Computed values

[LDA against the same mixture relaxed again] palmierite-type Nb2Ba3O8, compare: mixture: energy in LDA above the mixture of its competing phases = 74 meV per atom
[LDA against the same mixture relaxed again] CrSi2-type tantalum digermanide, compare: mixture: energy in LDA above the mixture of its competing phases = -89 meV per atom
[LDA against the same mixture relaxed again] Zr2AlC MAX phase in P63/mmc, compare: mixture: energy in LDA above the mixture of its competing phases = 26 meV per atom
[LDA against the same mixture relaxed again] ScHf3N4 in Pm-3m, compare: mixture: energy in LDA above the mixture of its competing phases = -6 meV per atom
[LDA against the same mixture relaxed again] AlB2-type TaB2 in P6/mmm, compare: mixture: energy in LDA above the mixture of its competing phases = 27 meV per atom
[LDA against the same mixture relaxed again] rhombohedral AlZnPS in #160, compare: mixture: energy in LDA above the mixture of its competing phases = -7 meV per atom